| crystal | system | method | remark | Arrhenius activation energy E_a with the adsorbed state as initial state, T = 250 °C [eV] | log10 of the pre-exponential factor for the reaction from the adsorbed state in s⁻¹ at 250 °C | common logarithm of the forward reaction rate coefficient (per second, from the adsorbed state) at 250 °C | log10 of the back-reaction rate constant in s⁻¹ at 250 °C | log10 of the forward rate per site in s⁻¹ at 250 °C, ignoring the reverse reaction |
|---|---|---|---|---|---|---|---|---|
| bare TiN(100) | reaction Ru(tmm)(CO)3 → Ru(tmm)(CO)2* + CO* (Ru(tmm)(CO)3 = tricarbonyl(trimethylenemethane)ruthenium) at a full inhibitor layer of pyridine (bound by pyridine → C5H4N* + ½ H2; 4.5 per nm²), less one molecule per cell,, 1.78 nm² cell, gas at 10 Pa | transition-state theory on r2SCAN+rVV10 | not checked against measurements; with estimated vibrations | 1.80 | 11.3 | -6.0 | 0.6 | -15.9 |